Calculated properties

Al3Ni2 (space group P-3m1, trigonal), vacancy-mediated migration of potassium, Ni-site substitutional–vacancy pair, vacancy also on the Ni site
functional: optB86b-vdW on r²SCAN geometries
remark: not checked against measurements; the host rearranges differently round the pair and the lone vacancy; in the lowest pair an atom of Al has filled the Ni vacancy and left its own site empty
solute-vacancy binding energy (positive if they attract): 2.53 eV

the reaction HCO* → CH* + O* on Ni-terminated δ-Ni2Si(100) (axes b < a < c) precovered with 15.3 Si per nm², 1.05 nm² cell
functional: rev-vdW-DF2
remark: not checked against measurements
reaction energy (each species adsorbed separately): -1.85 eV

α-cristobalite SiO2(101) with a single-silanol density of 4.9 nm⁻², band of the bend of OH bonded to Hf and Si (mixed with the Si-O stretch of OH bonded to Si; bend of OH bonded to Si; the higher in wavenumber of 2 such; 2 modes per cell) at the reacting site before the step Hf-O-H* + AlMe3 → Hf-O-AlMe2* + CH4 (earlier: HfCl4 binds at O-H and loses Cl as HCl, then H2O replaces the grafted group's Cl with OH, releasing HCl (three times)), slab model with a cell area of 1.6 nm²
functional: rev-vdW-DF2
remark: such values missed their lab check in r2SCAN+rVV10
harmonic wavenumber (intensity-weighted mean): 981 cm-1

orthorhombic Hf0.5Zr0.5O2(100) on amorphous SiO2, O vacancy with added H (charge 0; spin moment 1 μB; 0.7 Å into the orthorhombic Hf0.5Zr0.5O2 from the interface; nearest its centre are H at 0.0 Å, Hf at 2.0 Å and Zr at 2.0 Å) in a stack
functional: PBEsol on HSE06 geometries
remark: atoms' shifts narrowly missed their lab check; one small model of the interface; the alloy is an ordered stand-in
initial-state Hf 4f binding-energy shift caused by the defect (one atom 3.1 Å from the defect's centre): 0.01 eV
initial-state O 1s binding-energy shift caused by the defect (one atom 3.2 Å from the defect's centre): 0.17 eV